Calculated properties

Ir(111), with a quarter layer of O in fcc hollows (2×2), intact adsorbed pyrrole, coverage 0.98 per nm²
functional: r2SCAN on r2SCAN+rVV10 geometries
remark: a bond of the surface opens
work function after adsorption: 4.62 eV

bare Ru(0001), reacted SiHCl3 (split into Cl2Si (on Ru), H (on Ru) and Cl (on Ru)), coverage 0.99 per nm²
functional: r2SCAN on r2SCAN+rVV10 geometries
remark: other products may be lower
work function after adsorption: 5.17 eV

Mo(110)-(2×1) with 0.5 ML of O in threefold hollow sites, reacted SiMe3Cl (split into C3H9Si (on O) and Cl (on Mo)), θ = 0.89 nm⁻²
functional: r2SCAN on r2SCAN+rVV10 geometries
remark: other products may be lower
work function after adsorption: 4.43 eV

clean (110) surface of NiAl, intact adsorbed BCl3, θ = 1.08 nm⁻²
functional: r2SCAN on r2SCAN+rVV10 geometries
work function after adsorption: 5.13 eV

pristine rhodium (111) substrate, intact adsorbed NMe3, θ = 1.01 nm⁻²
functional: r2SCAN on r2SCAN+rVV10 geometries
work function after adsorption: 3.92 eV

pristine copper (111) substrate, reacted SiBr4 (split into Br3Si (on Cu) and Br (on Cu)), θ = 1.14 nm⁻²
functional: r2SCAN on r2SCAN+rVV10 geometries
remark: other products may be lower
work function after adsorption: 5.03 eV

pristine tungsten (110) substrate, intact adsorbed SiMe3Cl, θ = 0.88 nm⁻²
functional: r2SCAN on r2SCAN+rVV10 geometries
remark: at best metastable, as a reacted form is lower
work function after adsorption: 3.69 eV

clean (110) surface of RuAl, adsorbed atomic S, θ = 1.00 nm⁻²
functional: r2SCAN on r2SCAN+rVV10 geometries
work function after adsorption: 4.88 eV

clean (010) face of orthorhombic NiSi (Pnma, shortest axis b), reacted WCl6 (split into Cl4W (on Ni and Si) and 2 × Cl (on Si)), θ = 0.89 nm⁻²
functional: r2SCAN on r2SCAN+rVV10 geometries
remark: the thin slab distorts; the surface is metastable, as it has a lower form; other products may be lower
work function after adsorption: 5.29 eV

bare, distorted (100) surface of cubic TaN, reacted SiH4 (split into SiH2 (on N and Ta) and 2 × H (on Ta)), θ = 0.65 nm⁻²
functional: r2SCAN on r2SCAN+rVV10 geometries
remark: the thin slab distorts; the surface is metastable, as it has a lower form; other products may be lower
work function after adsorption: 3.64 eV

pristine platinum (111) substrate, adsorbed product of the step Ru(dmbd)(CO)3 → Ru(dmbd)(CO)2* + CO* (dmbd = 2,3-dimethylbutadiene), θ = 0.94 nm⁻²
functional: r2SCAN on r2SCAN+rVV10 geometries
remark: the program warned about the relaxation's electronic state; the product may have lower forms
work function after adsorption: 4.83 eV

clean (100) surface of TiN, intact adsorbed hexafluoroacetylacetone (enol), θ = 0.86 nm⁻²
functional: r2SCAN on r2SCAN+rVV10 geometries
remark: at best metastable, as a reacted form is lower
work function after adsorption: 4.09 eV

pristine cobalt (0001) substrate, reacted ClF3 (split into Cl (on Co) and 3 × F (on Co)), θ = 1.19 nm⁻²
functional: r2SCAN on r2SCAN+rVV10 geometries
remark: other products may be lower
work function after adsorption: 5.46 eV